DFT results

| Compound | Symmetry | Method | Colour parameter L* | CIELAB a* | Colour coordinate b* | C* (CIELAB color) |
|---|---|---|---|---|---|---|
| FePtAl | Cmcm | r2SCAN | 79 | 3 | 9 | 9 |
| SrNiBi3 | Pmn21 | r2SCAN+rVV10 | 80 | 1 | 1 | 2 |